With DFT-PBEsol, we obtain for monoclinic In3AsS3 [Cm] (+3% [001] uniaxial strain) an energy relative to the unstrained cell of 3.405 meV/atom and a uniaxial stress, positive in tension of 1.329 GPa.

Calculations on tetragonal BeHg3S4 [I-42m] (ε_biax = +1% in the (001) plane) with r²SCAN+D3(BJ)-ATM yield a calculated smallest direct gap of 0.822 eV.

With DFT-r2SCAN, we obtain for KCaI2Br [P1] (+2% biaxial strain in the (001) plane) a volume of 43.0 Å³ per atom.

Calculations on trigonal K3ClBr2 [P-3m1] with DD-r²SCANH yield a calculated band gap of 7.80 eV.

With DFT-r2SCAN, we obtain for trigonal Zr2CN [P3m1] a density of states within about 0.4 eV of the Fermi level of 0.240 states/eV per atom.

Calculations on monoclinic SnWMoTe6 [Cm] with mTASK yield a calculated band gap of 0.00 eV.

With DFT-HSE06, we obtain for trigonal VWSi2C4 [P3m1] (lattice parameters set to HfWSi2C4 values) a density of states within about 0.2 eV of the Fermi level of 0.283 states/eV per atom.

Calculations on Ti3AuN [Pm-3m] with DFT-PBEsol (remark: without LO-TO splitting) yield a highest zone-center phonon of 662 cm⁻¹.

With PET-MAD-S 1.6 (machine-learned potential), we obtain for rhombohedral InGa4P2Sb3 [R3m] (at a pressure of 1 GPa) a volume of 26.0 Å³ per atom.

With GFN1-xTB (tight binding), we obtain for tetragonal Al5P4Sb [I-4] (ε_biax = -4.5% in the (001) plane) an energy relative to the unstrained cell of 30.34 meV/atom and a mean in-plane stress, positive in tension of -5.280 GPa.

Calculations on tetragonal SrMgCd5 [I-4m2] with DFT (LDA) yield a density of states within about 0.2 eV of the Fermi level of 0.331 states/eV per atom.

With DFT-PBEsol, we obtain for cubic CdRhNiTl [F-43m] a volume of 15.9 Å³ per atom.

With DFT-PBEsol, we obtain for tetragonal K2TiBr4Cl2 [I4/mmm] (remark: doubtful) a hole mass (harmonic mean over directions) of 0.986 m_e.

With r²SCAN+rVV10, we obtain for cubic Fe3Ge [Fm-3m] (+1.2% [111] uniaxial strain) a calculated band gap of 0.00 eV.

Calculations on rhombohedral LiAgPb2Br6 [R3] with DFT-PBEsol yield a formation energy of -1.02 eV per atom.

Calculations on orthorhombic Mo5Pt [Cmmm] with DFT-HSE06 yield a formation energy of 0.07 eV per atom.